Compound & Symmetry & Case & measured & Theory & Remark & Result \\
\hline
orthorhombic germanium(II) selenide & - & freestanding sheet, 4 layers & - & rev-vdW-DF2 & doubtful & cleavage energy 0.5 J/m2 \\
HfZr$_2$N$_3$ & P$\bar{3}$m1 & N$_{\mathrm{i}}^{0}$, 24-atom cell, from the pure elements & - & DFT-LDA & doubtful: it includes the strain energy of another functional's geometry & formation energy 2.4 eV \\
hexagonal InGaO3 & P63/mmc & (10-10) surface, 11.5 Å film & bulk InGaO3 (β-Ga2O3 type, C2/m): band gap 3.3 eV (approximate) & GGA-PBEsol & - & computed bandgap energy 1.0 eV \\
PdZnAl$_4$ & I422 & (100) face, 12.4 Å film & - & PET-OMat-S (machine-learned potential) & - & surface formation energy 0.9 J/m2 \\